HfPtS2Se2 (Pm, no. 6) was studied in r2SCAN+rVV10, where its calculated band gap equals 0.82 eV.